DFT results

Crystal, Symmetry, Case, Method, Result
Ga2PdRu, #225, "(110)-oriented surface, 6.4 Å film", PBEsol, γ_surf 1.43 J/m²
ZnHg4S5, #119, "(100)-oriented surface, 4.1 Å film", PBEsol, calculated band-gap energy 1.24 eV
CoSc2Mg2, #139, -, PBEsol, min. optical phonon freq. at Γ (imag. as negative) 114.7 1/cm
Ga3La, #194, "neutral La on the Ga site, 24-atom cell", r2SCAN, average outward breathing displacement of the defect's nearest neighbours -0.002 Å; largest host-atom relaxation distance 0.294 Å